First-principles data

Calculations on monoclinic Fe₄CoPtNi₄ (No. 6) with DFT-PBEsol yield a net magnetization of 1.5 μB per atom. With rev-vdW-DF2, we obtain for AlN a polycrystalline transverse sound velocity of 6.165 km s⁻¹ and an elastic Debye temperature θ_D of 928.4 K. In experiments on it, the transverse speed of sound is 6280 m/s (ceramic) and the Debye temperature is 1000 K (calorimetric, Debye fit to Cp over wide temperature range). With PBE0@PBE, we obtain for Ga4Al2P5As (Pmm2) (-1.5% uniaxial strain along [010]) a calculated smallest direct gap of 2.792 eV. With DFT-PBE, we obtain for tetragonal La₃Ti₂N₃O₄ (No. 119) (-1% [001] uniaxial strain) an electron effective mass of 0.42 mₑ. With PBE+U, we obtain for rhombohedral RbMn₂O₃ (No. 166) a formation energy per atom of -1.8 eV per atom. Calculations on In4AlGa3P6As2 (Pm) (-1.6% biaxial strain in the (001) plane) with SevenNet-l3i5 (machine-learned potential) yield a strain energy of 4.834 meV atom⁻¹ and an average in-plane stress (tensile positive) of -2.006 GPa. Calculations on tetragonal BaSrIrO₄ (No. 107) with DFT-PBE yield a DOS near E_F (about ±0.2 eV) of 0.530 states/eV per atom. With DFT-PBEsol, we obtain for tetragonal WTi₂ (No. 139) an atomic volume of 16 Å^3/atom. With PBEsol+D3, we obtain for trigonal In₃GaSe₃S (No. 156) (P = 4 GPa) an electron effective mass of 0.08 mₑ. Calculations on tetragonal BaTiO₃ (+1.5% (100) biaxial strain) with DFT-PBEsol yield a c of 4.121 Å, a mass density of 5.954 g cm⁻³, a mean NN distance of 2.083 Å, a shortest Ti–X distance (X in the first shell) of 1.822 Å, a longest Ti bond length in the first coordination shell of 2.300 Å and a strain component in the direction normal to (100) of -0.994 %. Experimentally, unstrained BaTiO3 (P4mm) has a density of 6 g/cm³ (300 K). Experimentally, unstrained BaTiO3 (tetragonal perovskite, P4mm) has a = 3.994, c = 4.033 Å (XRD). With DFT-PBE, we obtain for gray tin (Sn) an incompressibility of 36 GPa. Measurements on it find a bulk modulus of 42.5 GPa (semiconducting form). With MACE-MPA-0+D3(BJ) (machine-learned potential), we obtain for 1T-SnSe₂ (+1.5% [11̄00] uniaxial strain, lateral dimensions fixed) (remark: without LO-TO splitting) a highest Γ-point phonon frequency of 210 cm-1. Calculations on tetragonal Sr₂HfO₄ (No. 139) (keeping the Sr₂TiO₄ lattice) with DFT-PBEsol yield a softest optical mode frequency at q = 0 (negative if unstable) of 78.50 cm-1. With DFT-PBE, we obtain for a sheet of GeSb2Te4 (+4% uniaxial strain along a shortest lattice vector) a mean NN distance of 2.974 Å, a geometric thickness (center to center of the outermost atoms) of 10.99 Å, a shortest Ge–X distance (X in the first shell) of 2.814 Å, a longest Ge bond length in the first coordination shell of 2.873 Å and an in-plane transverse strain of -0.996 %. With DFT-r2SCAN, we obtain for monoclinic TiGeSi (No. 3) (P = 8 GPa) (remark: doubtful) a DOS near E_F (about ±0.4 eV) of 0.326 states/eV per atom. Calculations on monoclinic Al₅Co₂MnPtIr (No. 6) with DFT-PBEsol yield a DOS near E_F (about ±0.2 eV) of 0.431 states/eV per atom, a spin polarization near the Fermi level of -40.40 % and a maximum local spin moment of 1.064 Bohr magnetons.